Computed values

Ca2Ag2Al3 in C2/m, Cd substituting for Ag, 1 in 12 by vdW-DF-cx -> density of states within about 0.4 eV of the Fermi energy 0.484 states/eV per atom